Computed values

Within RPBE//r2SCAN+rVV10, the etch step (*O)2SiF2 + HF(g) → (*O)SiF3 + *OH (HF breaking the Si-O back bond, with a neighbouring group of the surface as the proton's relay; once the site has reacted with 1 HF) on amorphous SiO<sub>2</sub> with a surface concentration of 1.4 free –OH sites/nm² (at the Si that starts bonded to F at 1.58, F at 1.58, O at 1.59 and O at 1.60 Å, whose 1.60 Å bond breaks, 1.45 nm² cell) (remark: r2SCAN+rVV10 missed its lab check on barriers; one patch of a glass that a learned potential made; one site of one small amorphous model; other bonds change too; the surface is metastable, as it has a lower form) is found to have a reaction barrier measured from the adsorbed initial state of 1.42 eV, a saddle-point energy relative to the separated-reactant asymptote of 1.22 eV and an overall barrier height (largest energy of any state relative to any preceding state) of 1.51 eV.
Within HSE06-D3(BJ)//r2SCAN+rVV10, the etch step (*O)(*Si)(*SiH)SiF + HF(g) → (*Si)(*SiH)SiF2···*OH (HF adding across the Si-O back bond; O inserted in one of its back bonds) on (100) silicon with a 2×1 dimer reconstruction and every dimer atom singly H-terminated (1.18 nm² cell) (remark: r2SCAN+rVV10 missed its lab check on barriers) is found to have a reaction barrier measured from the adsorbed initial state of 1.22 eV, a saddle-point energy relative to the separated-reactant asymptote of 0.85 eV and a backward barrier of 0.35 eV.
Within rev-vdW-DF2//r2SCAN+rVV10, the reaction GeH4(g) → GeH3* + H* (dissociative adsorption) at the two atoms of one dimer (bare Ge and bare Ge) on clean Si(001) 2×1 (2.36 nm² cell) (remark: r2SCAN+rVV10 missed its lab check on barriers) is found to have an activation energy with respect to the adsorbed reactant of 0.66 eV, a ΔE<sub>TS</sub> with reactants at infinite separation as reference of 0.27 eV, a reverse activation barrier E<sub>a</sub>(rev) of 1.73 eV and an energetic span δE, max(E<sub>j</sub> − E<sub>i</sub>) with state j after state i of 0.66 eV.
The reaction Hf(NEtMe)4 → Hf(NEtMe)3* + NEtMe* (with further changes of bonds; Hf(NEtMe)4 = tetrakis(ethylmethylamido)hafnium) on clean TiSi<sub>2</sub>(001) with the C54 structure (1.57 nm² cell) was studied in rev-vdW-DF2//r2SCAN+rVV10 (remark: r2SCAN+rVV10 missed its lab check on barriers; includes a rearrangement of the surface; its electronic state is in doubt; other bonds change too; the saddle may be that of another motion; the slab has a lower form), where its energy barrier with respect to the adsorbed state equals 0.46 eV.